Formula, Space group, Functional, Remark, Result
CrRu2Zn2, I4/mmm, mBEEF, -, "near-Fermi-level density of states (DOS, window half-width ≈ 0.4 eV) 0.661 states/eV per atom"
Lu2NAs, R-3m, HSE06, doubtful: it includes the strain energy of another functional's geometry, ΔHf -1.6 eV per atom